Calculated properties

crystal & system & theory & remark & standard deviation over sites of the formation energy (charge -1) [eV] \\
\hline
interstitial Cl in amorphous InGaZnO4 of low density (5.24 g/cm³) & Fermi level at the conduction band minimum, against ½Cl2 & HSE06 & a learned potential made the glass; not checked against measurements & 0.29 \\